Within PBEsol, ScZrTaO6 (P-31c) (on the lattice of ScTiTaO6) is found to have a calculated smallest direct gap of 3.727 eV.
BaNi3 (R-3m, rhombohedral) (under biaxial strain of +3% in the (0001) plane) was studied in r2SCAN, where its density of states within about 0.2 eV of the Fermi level equals 0.902 states/eV per atom, its mean Fermi velocity equals 2.916 10⁵ m/s, its energy relative to the unstrained cell equals 24.82 meV/atom and its mean in-plane stress, positive in tension equals 6.565 GPa.
Measurements on unstrained InP (F-43m) find a band gap of 1.41 eV (direct). Within LDA, rock-salt InP (Fm-3m) (+0.8% uniaxial strain along [110]) is found to have a calculated band gap of 0.0 eV.
Ti4AuAsO2 (P-6m2, hexagonal) was studied in LAK (remark: doubtful: it includes the strain energy of another functional's geometry), where its energy of formation equals -1.5 eV per atom.
ordered Zn0.25Cd0.75S (Pm, monoclinic) was studied in mBJ, where its calculated smallest direct gap equals 2.809 eV.
Within HSE12, Ta2MnFeIr2Al2 (P-4m2) is found to have a density of states within about 0.2 eV of the Fermi level of 0.101 states/eV per atom, a spin polarisation near the Fermi level of 96.46 % and a largest spin moment on one atom of 1.884 μB.
Within HSE03, IrSi (iridium monosilicide) (P6_3/mmc, hexagonal) is found to have a calculated band gap of 0.0 eV.
FeCoAl2 (P4/mmm, tetragonal) was studied in SCAN+rVV10 (remark: doubtful), where its volume equals 11 Å³ per atom.
AuCuZn4 (C2/m) was studied in r2SCAN, where its mean distance from the Au site to its 12 nearest neighbours equals 2.742 Å.
Within HSE06, Gd2CN2O2 (P-3m1, trigonal) (ε_biax = +1.6% in the (0001) plane, all other strains zero) is found to have a calculated band gap of 4.9 eV.
Within r2SCAN, Ta3W2Mo (Cmmm, orthorhombic) is found to have a density of states within about 0.4 eV of the Fermi level of 0.723 states/eV per atom.
Co4Pt (I4/m, tetragonal) (↑↑ spin arrangement) was studied in PBEsol+SOC, where its net moment equals 1.4 μB per atom.
Within AM05, Ca4H6BrCl (C2/m) (+3% uniaxial strain along [010]) is found to have a calculated band gap of 1.4 eV.
Within HSE06, W2Ru5Cu (Amm2, orthorhombic) is found to have an energy of formation of 0.0 eV per atom.
CaMnAs (P4/nmm, tetragonal) (P = 4.5 GPa) was studied in PBEsol, where its bulk modulus equals 96 GPa.
Within r2SCAN+D3(BJ), Ti3Se2Te4 (P-3m1, trigonal) is found to have an elastic constant C33 of 37.66 GPa, an elastic constant C44 of 16.21 GPa and a Poisson's ratio (Hill average) of 0.222.